wurtzite GaN (space group P6_3mc, hexagonal), substitutional Fe on the Ga site paired with substitutional Sc on the Ga site, charge +1, spin 2, about C1 symmetry, nucleus: Ga with 4 N at 1.92 to 1.98 Å, 3.23 Å from the atom with the most spin by r2SCAN on HSE06 geometries (remark: the isotropic part lacks core polarization; in a test radical the isotropic part was over 25% off the all-electron value) → Fermi contact term for ⁶⁹Ga 16.2 MHz, anisotropic part (A∥ − a_iso)/2 of the ⁶⁹Ga hyperfine interaction 2.01 MHz
β-Ga2O3 (space group C2/m, monoclinic), substitutional S on the O site paired with substitutional Zn on the Ga site, charge 0, spin 1/2, on the Ga site with 4 O at a mean 1.84 Å and the O site with 3 Ga at a mean 1.91 Å, about Cs symmetry, nucleus: Ga with 4 O at 1.83 to 1.88 Å, 3.21 Å from the atom with the most spin, mean of 2 alike by HSE06 (remark: this charge is never the stable one; the isotropic part lacks core polarization) → Fermi contact term for ⁶⁹Ga -13.2 MHz, anisotropic part (A∥ − a_iso)/2 of the ⁶⁹Ga hyperfine interaction 0.32 MHz